Calculated properties

monoclinic C4HN5 (P21/c, #14) (+1.5% uniaxial strain along [100]) was studied in DD-RSH-CAM, where its calculated band gap equals 7.08 eV.